[DFT-HSE06] rhombohedral YOF, Cr at an interstitial site: closest chromium–oxygen distance, charge state -2 = 2.19 Å